Computed values

| compound | system | functional | remark | V_O filling energy per ½F2 (charge 0 vacant, +1 occupied, εF at the CBM, negative if energy is released) [eV] | V_O filling energy per ½F2 (charge +2 vacant, +1 occupied, εF at the CBM, negative if energy is released) [eV] |
|---|---|---|---|---|---|
| amorphous indium zinc oxide (1:5 In:Zn) with one O replaced by F | at an O site originally bonded to Zn at 2.00 Å, Zn at 2.11 Å, In at 2.15 Å, In at 2.21 Å | r2SCAN meta-GGA | a learned potential made the glass; not checked against measurements; one site in one model | -5.10 | -4.23 |
| F_O in a-InGaZnO4 | at an O site originally bonded to Ga at 1.86 Å, Ga at 1.90 Å, Zn at 2.06 Å, In at 2.29 Å | HSE06 hybrid DFT | a learned potential made the glass; not checked against measurements; one site in one model | -4.49 | -4.09 |